[PET-OMAD-S (machine-learned potential)] Ge3Si (R3m): bulk modulus = 70 GPa
[PBEsol] tetragonal InLa2Zn3Al4 (P-4m2): bulk modulus = 77 GPa
[PBEsol] SrH2CdO2Cl2 (P3m1): bulk modulus = 44 GPa
[PBEsol] orthorhombic Hf2SnSiO8 (Cmm2): bulk modulus = 230 GPa
[PBEsol] hexagonal Li2Be2PAs (P-6m2): bulk modulus = 55 GPa
[MACE-MPA-0 (machine-learned potential)] orthorhombic MgInAlO4 (Imma): bulk modulus = 157 GPa
[PET-MAD-S 1.6+D3(BJ) (machine-learned potential)] trigonal CsSrTlCl6 (P312): bulk modulus = 13 GPa
[PET-OMat-S (machine-learned potential)] hexagonal W2Ru3Ir3 (P-6m2): bulk modulus = 313 GPa